Calculated properties

formula	symmetry	method	lowest optical phonon frequency at Γ (imaginary shown as negative) [cm^-1]	ρ_ab (phonon-limited, 300 K) [μΩ·cm]	phonon-limited electrical resistivity ρ_c at 300 K [μΩ·cm]	λ	conduction-electron mean free path at 300 K [nm]
trigonal SrLaAg₂As₂	P-3m1	GGA-PBEsol	75.49	46.48	167.2	0.343	5.081